Computed values

Crystal  System  Theory  Remark  E$_a$ of defect diffusion in charge state +1, 100–400 °C [eV]  log10 of the pre-exponential factor of the diffusion coefficient in cm²/s, q = +1, from 100 to 400 °C
H_i in low-density a-InGaZnO$_4$ (ρ = 4.75 g/cm³)  168-atom sample no. 2  HSE06 (relaxed in HSE06) + transition-state theory with r2SCAN prefactors  a learned potential made the glass; the activation energy is too high, to judge by measurements  1.65  -1.3